crystal, symmetry, system, theory, 4ph scattering rate Γ_4ph normalised by the total rate for heat-carrying modes at 300 K (BTE with r2SCAN force constants) [%], "MFP below which phonons contribute 50% of κ_lat at 300 K (r²SCAN, BTE) [nm]"
hexagonal GaNiZr, "P-62c, no. 190", temperature: 300, r2SCAN, 4.0, 19.5